Computed values

Compound & Space group & System & Theory & Strain energy E$_s$ [meV per atom] & ⟨σ$_∥$⟩ (tension positive) [GPa] \\
\hline
rock-salt BaSe & - & (001) plane strained biaxially by +1% & r2SCAN+D4 & 2.087 & 0.942 \\
zinc-blende ZnS & F-43m, cubic & (001) plane strained biaxially by -2% & Stillinger-Weber (force field) & 5.161 & -2.321 \\
CaCN2 & R-3m & +1.5% biaxial strain in the (0001) plane, other dimensions held & WC & 2.857 & 2.060 \\
B$_3$N$_2$As & I-4m2, tetragonal & (001) plane strained biaxially by +1.6% & GFN1-xTB (tight binding) & 7.238 & 8.563 \\